Nb substituting for Ta (next to 2 Ta and 6 W) in Ta3W13 (Amm2) (1 in 6) was studied in DFT-PBEsol, where its density of states within about 0.4 eV of the Fermi level equals 0.402 states/eV per atom.